When monoclinic NaAlTi3O8 (Cm, #8) is calculated with DFT-HSE06, the calculated bandgap energy is 4.27 eV.

When orthorhombic SrNiZnSi (Cmcm, #63) is calculated with DFT-r2SCAN, the hyperbolic window width ΔE is 0.00 eV, the C* value in CIELAB colour space is 15, the L* is 79, the a* (CIE 1976 L*a*b*) is 1, the colour coordinate b* is 15 and the minimum plasma frequency over polarization directions is 4.34 eV.